Calculated properties

barium copper rhodium oxide Ba₂Cu₂RhO₆ in R3̄m by r²SCAN -> site moments (Cu) 0.49 μB, site moments (Rh) 0.61 μB, site moments (O) 0.20 μB
europium tin iodide EuSn₃I₈ in R3̄m by r2SCAN+rVV10 -> site moments (Eu) 6.92 μB
KSrRu2O8 in C2/m by r²SCAN -> site moments (Ru) 0.60 μB
Mn6ZnGe6 in P6/mmm by r²SCAN -> site moments (Mn) 2.56 μB
lithium chromate(V) (Li₃CrO₄) in Pc by r2SCAN+U -> site moments (Cr) 0.79 μB
zinc iron vanadium oxide ZnFeVO₄ in C2/m by r2SCAN+U -> site moments (Fe) 3.97 μB
rubidium copper palladium chloride Rb₃Cu₂PdCl₉ in P3̄m1 by r2SCAN+U -> site moments (Cu) 0.16 μB, site moments (Pd) -0.33 μB
orthorhombic gadolinium manganite by r2SCAN+U -> site moments (Gd) 6.85 μB, site moments (Mn) -3.35 μB
Gd6TcO12 in R-3 by r²SCAN -> site moments (Tc) 0.57 μB
RuMn₃Cu₃CaO₁₂ in R3̄ by r2SCAN+U -> site moments (Cu) -0.53 μB, site moments (Mn) 2.93 μB, site moments (Ru) 1.24 μB
cesium rubidium vanadium fluoride Cs₂RbVF₆ in R3̄m by r2SCAN+U -> site moments (V) 1.54 μB
intermetallic NbMnNiPt in Pmmm by r²SCAN -> site moments (Nb) -0.79 μB, site moments (Mn) 3.06 μB
intermetallic MnFe₄Al₃ in P4/mmm by r²SCAN -> site moments (Mn) 3.56 μB
francium sodium mercury fluoride FrNa₄Hg₃F₁₂ in Im3̄ by r²SCAN -> site moments (Hg) 0.11 μB, site moments (F) 0.06 μB
RbLi2CeI6 in R3 by r2SCAN+U -> site moments (Ce) 1.03 μB
C₁₈H₂₈CuN₆O₁₀ in P1̄ by r2SCAN+rVV10 -> site moments (Cu) 0.64 μB
sodium copper uranium sulfide NaCuUS₃ in Cmcm by r²SCAN -> site moments (Cu) -0.05 μB, site moments (U) 1.94 μB
YZrP in I4/mmm by r²SCAN -> site moments (Y) 0.14 μB, site moments (Zr) 0.04 μB
NiBa₂SbO₆ in Fm3̄m by r2SCAN+U -> site moments (Ni) 1.52 μB, site moments (O) -0.10 μB
intermetallic MoFe₅ in F4̄3m by r²SCAN -> site moments (Mo) -0.96 μB
intermetallic Fe₆RhPt₅ in Immm by r²SCAN -> site moments (Rh) 0.80 μB
BaSrNiF6 in P-31c by r2SCAN+U -> site moments (Ni) 1.76 μB
intermetallic MoFe₂Ni in P4/mmm by r²SCAN -> site moments (Mo) -0.86 μB, site moments (Fe) 1.96 μB, site moments (Ni) -0.46 μB
intermetallic Ta₃Fe₈Ga in P3m1 by r²SCAN -> site moments (Ga) -0.06 μB